DFT results

aluminum selenide [Cc, No. 9], neutral v$_{\mathrm{Al}}$ defect (site 2 of 2), Se-rich limit, 30-atom supercell; r²SCAN; energy of formation 1.9 eV
Ce1 Ge2 Mn2 [I4/mmm, no. 139], neutral germanium vacancy, 25-atom supercell, referenced to the pure elements; PBEsol; energy of formation 3.5 eV
LuRu$_{2}$Si$_{2}$ [I4/mmm, No. 139], neutral v$_{\mathrm{Lu}}$ defect, 25-atom cell, chemical potentials of the pure elements; r²SCAN (remark: doubtful: it includes the strain energy of another functional's geometry); energy of formation 4.8 eV
WMoRu6 [P-6m2], neutral Mo-on-Ru antisite (site 2 of 2), 24-atom cell, from the pure elements; PBEsol; energy of formation 0.5 eV
GeSiO$_{4}$ [P$\bar{4}$2$_{1}$m, No. 113], neutral O$_{\mathrm{i}}$ defect, 24-atom cell, chemical potentials of the pure elements; MACE-MPA-0 (machine-learned potential); energy of formation 4.4 eV
CoSn2 [I4/mcm], neutral Sn interstitial, 24-atom cell, Sn-rich; RPBE (remark: doubtful: it includes the strain energy of another functional's geometry); energy of formation 7.6 eV
HfSSe [P3m1, No. 156], neutral H$_{\mathrm{i}}$ defect, 27-atom cell, chemical potentials of the pure elements; PBE (remark: doubtful: it includes the strain energy of another functional's geometry); energy of formation 1.0 eV
SnGeO$_{4}$ [Pnc2, No. 30], neutral v$_{\mathrm{O}}$ defect (next to 1 Ge and 2 Sn), 24-atom cell, chemical potentials of the pure elements; PBE; energy of formation 3.5 eV
α-CaAlF5 [C2/c], neutral F vacancy (site 1 of 3), 28-atom cell, from the pure elements; optB88-vdW (remark: doubtful: it includes the strain energy of another functional's geometry); energy of formation 6.9 eV
Sc3AlIn2N6 [P31m], neutral Al-on-In antisite, 36-atom cell, from the pure elements; RPBE (remark: doubtful: it includes the strain energy of another functional's geometry); energy of formation -2.8 eV
ringwoodite (magnesium orthosilicate), neutral v$_{\mathrm{O}}$ defect, 56-atom cell, chemical potentials of the pure elements; r2SCAN+D3(BJ); energy of formation 7.0 eV
hafnium ditelluride, neutral v$_{\mathrm{Te}}$ defect in a sheet, Te-rich limit, 36-atom supercell; PBEsol; energy of formation 2.4 eV